Simulation summary

GGA-PBEsol run on trigonal TiSiC₂ (space group P3m1), P_C (site 6 of 6), 1 out of 18 finished: ΔE_sub = 0.4 eV
LDA run on 2H-WSe2 (space group P63/mmc), P substituting for Se, 1 in 16 (remark: doubtful: it includes the strain energy of another functional's geometry) finished: ΔE_sub = 1.2 eV
PBE+D3(BJ) run on trigonal InAl₂P₂As (space group P3m1), O_P (next to 1 Al and 3 In), 1 out of 8 (remark: doubtful: it includes the strain energy of another functional's geometry) finished: ΔE_sub = -1.9 eV
GGA-PBE run on rhombohedral Mg₄AlSb (space group R3̄m), Pb_Mg (10-fold site), 1 out of 16 (remark: doubtful: it includes the strain energy of another functional's geometry) finished: ΔE_sub = 0.5 eV
PET-MAD-S 1.6 (machine-learned potential) run on AlB2-type YB2 (space group P6/mmm), Zr substituting for Y, 1 in 8 finished: ΔE_sub = -1.2 eV
PET-OMat-S (machine-learned potential) run on rhombohedral Ni₄As₃Se₅ (space group R3), Al_Ni (next to 3 As and 3 Se), 1 out of 8 finished: ΔE_sub = 0.0 eV
optB86b-vdW run on tetragonal Ba₂SrTi₃O₉ (space group P4mm), Ga_Ti (site 2 of 3), 1 out of 6 (remark: doubtful: it includes the strain energy of another functional's geometry) finished: ΔE_sub = 5.8 eV
vdW-DF-C09 run on Ir4In5Ga3 (space group P-43m), Cd substituting for Ga, 1 in 6 (remark: doubtful: it includes the strain energy of another functional's geometry) finished: ΔE_sub = 0.5 eV
GGA-PBEsol run on Ag5O6I (space group R-3c), Zn substituting for Ag (9-fold site), 1 in 10 finished: ΔE_sub = -1.8 eV
r²SCAN run on orthorhombic AlGaS₂Te (space group Imm2), Bi_Te (next to 2 Ga), 1 out of 6 finished: ΔE_sub = 1.2 eV
PET-OMat-S (machine-learned potential) run on ThCr2Si2 (space group I4/mmm), Hf substituting for Th, 1 in 5 finished: ΔE_sub = 0.8 eV
PET-OMat-S (machine-learned potential) run on orthorhombic HfTi₃O₈ (space group Immm), Bi_Ti (site 2 of 2), 1 out of 9 finished: ΔE_sub = 6.9 eV
LDA run on orthorhombic GaN (space group Cmc2₁), Al_Ga, doped at 1 in 16, biaxially strained by +1.2% in the (112̄0) plane finished: ΔE_sub = -1.8 eV
GGA-PBEsol run on trigonal GaAlAs₂ (space group P3m1), Hg_Ga (site 3 of 3), 1 out of 9 finished: ΔE_sub = 1.4 eV
LDA run on zinc-blende ZnS, In_Zn, 1 out of 16 finished: ΔE_sub = 2.0 eV
PET-OMat-S+D3(BJ) (machine-learned potential) run on As2Te3, Se substituting for As (6-fold site) in a sheet, 1 in 12 finished: ΔE_sub = 0.7 eV
GGA-PBEsol run on Tl3SbS3 (space group R3m), Te substituting for S, 1 in 12 finished: ΔE_sub = 0.5 eV
GGA-PBE run on trigonal In₃Al₃SbP₂As₃ (space group P31m), Ga_Al, 1 out of 9 (remark: doubtful: it includes the strain energy of another functional's geometry) finished: ΔE_sub = 0.3 eV
PET-OMAD-S (machine-learned potential) run on NbSF2 (space group P4/mmm), Ta substituting for Nb, 1 in 8 finished: ΔE_sub = -0.1 eV
LDA run on Ge2SbAlTe5 (space group P3m1), I substituting for Te (next to 6 Ge), 1 in 20 (remark: doubtful: it includes the strain energy of another functional's geometry) finished: ΔE_sub = -0.5 eV
r²SCAN run on layered perovskite K₂NiF₄, Cu_Ni, 1 out of 4 (remark: doubtful: it includes the strain energy of another functional's geometry) finished: ΔE_sub = 1.4 eV
LDA run on rhombohedral CsGeBr₃, Bi_Ge, 1 out of 7 (remark: doubtful: it includes the strain energy of another functional's geometry) finished: ΔE_sub = 0.7 eV
r²SCAN run on tetragonal KNi₂Se₂ (space group I4/mmm), Mn_Ni, 1 out of 10 finished: ΔE_sub = -1.7 eV
optB88-vdW run on trigonal NbMoSSe₃ (space group P3m1), As_Se (site 1 of 3), 1 out of 12 finished: ΔE_sub = 1.5 eV
GGA-PBE run on monoclinic Hf₅C₂N₃ (space group C2/m), O_N (site 2 of 2), 1 out of 9 finished: ΔE_sub = -1.6 eV
GGA-PBE run on tetragonal RbZn₄As₃ (space group P4/mmm), Sr_Rb, 1 out of 4 finished: ΔE_sub = -0.3 eV
PET-OMAD-S (machine-learned potential) run on hexagonal NbWSe₂Te₂ (space group P6̄m2), In_W, 1 out of 4 (remark: doubtful: it includes the strain energy of another functional's geometry) finished: ΔE_sub = 2.3 eV
r²SCAN run on alpha-MoB₂, C_B, 1 out of 16 finished: ΔE_sub = 1.9 eV
PBE+D3(BJ) run on hexagonal TaWS₄ (space group P6̄m2), Cr_W, 1 out of 4 (remark: doubtful) finished: ΔE_sub = 0.7 eV
AM05 run on tetragonal Li₂Mg₃As₂S (space group P4/mmm), Si_As, 1 out of 8 (remark: doubtful: it includes the strain energy of another functional's geometry) finished: ΔE_sub = 1.9 eV
GGA-PBE run on A15 Nb3Ge (space group Pm-3n), W substituting for Nb, 1 in 24 finished: ΔE_sub = 0.4 eV
r²SCAN run on trigonal TiTa₃Al₂C₂ (space group P3m1), Ge_C (next to 6 Ta), 1 out of 8 finished: ΔE_sub = 5.4 eV